We ran HSE06 on GaMoO4 (C2/m) and found that its calculated least direct gap is 2.71 eV.
When a (101)-oriented Ba2Pd3PtTl2In2 surface (P-4m2) is calculated with r²SCAN, the surface energy is 0.75 J/m2.
Measurements on Al0.5In0.5N (alloy, wurtzite, P63mc) find an optical gap of 2.56 eV (film, sputtered on sapphire, degenerate n-type 10^20-10^21 cm-3, Burstein-Moss shifted). When InAlN2 (Cm) is calculated with HSE06, the calculated least direct gap is 2.70 eV and the calculated band gap with spin-orbit coupling is 2.69 eV.
When ordered Mg0.75Hg0.25Se (Pm-3m) is calculated with r²SCAN+rVV10, the magnetic moment is 0.00 μB/atom.
When a (112)-oriented Lu3Ag2Zn2 surface (I4/mmm) is calculated with r²SCAN, the surface energy is 1.35 J/m2.
We ran r²SCAN on Ba2Pd3Ge (R-3m) and found that its volume is 22.1 Å³/atom.
We ran r²SCAN, against HSE06's band edges on Be incorporated on the Al sublattice in BiAlSiO5 (P21/c) and found that its dopant acceptor level above the valence-band top is 0.98 eV and its defect's deepest level, from the nearer band edge is 0.98 eV.
We ran r²SCAN on palladium(II) oxide (PdO) (Fm-3m) and found that its largest atomic moment is 0.98 μB, its magnetisation is 0.00 T and its lead of parallel spins over the best other order is -153 meV per magnetic atom.
When ZrTaCN (P4/mmm) is calculated with r²SCAN, the density is 10.68 g/cm³, the energy above competing phases is 88 meV/atom, the cohesive energy is 7.74 eV/atom and the states at Fermi level is 0.32 per eV per atom.
We ran RPA on RPBE's orbitals, for r²SCAN's lowest face on ordered Hf0.5Zr0.5C (R-3m) and found that its surface energy by the RPA is 2.07 J/m².
When LuBi3O6 (Cm) (element: O, temperature: 1200, vacancies: 0) is calculated with PET-MAD corrected by r²SCAN+U, by classical dynamics, the log10 of O's tracer diffusion coefficient (or its upper limit) at 1200 K in the perfect crystal, in dynamics under a potential corrected by DFT is -5.04 cm²/s, the log10 of O's ionic conductivity (or its upper limit) at 1200 K in the perfect crystal, in dynamics under a potential corrected by DFT is 0.35 S/cm and the activation energy of O's diffusion in the perfect crystal, in dynamics under a potential corrected by DFT is 0.35 eV.
We ran r²SCAN on NbNi6As (Pm-3m) and found that its shear modulus is 70 GPa and its Young's modulus is 188 GPa.
When the (100) surface plane of trinickel tetrasulfide (Ni3S4) (Fd-3m) is calculated with r²SCAN, the adsorption energy of O by r2SCAN is 1.51 eV, the adsorption energy of OOH by r2SCAN is 4.27 eV and the adsorption energy of O less that of OOH by r2SCAN is -2.76 eV.
We ran r²SCAN on a (310)-oriented Y5SiTe4 surface (I4/m) (remark: on (310), N next to Y, H to Si and Y) and found that its barrier to splitting adsorbed NH3 in r2SCAN is 0.99 eV, its transition-state energy for splitting NH3 in r2SCAN is -0.04 eV and its energy of NH3's fragments side by side in r2SCAN is -0.78 eV.
We ran r²SCAN+rVV10 on Bi3Sb3F22 (P1) and found that its electron self-trapping energy is 1.79 eV, its depth of the self-trapped electron's level is 3.54 eV and its self-trapping energy of an electron on a metal or metalloid is 1.79 eV.
We ran r²SCAN on TbLu3Fe4Si8 (Pm) and found that its formation energy is -0.59 eV/atom.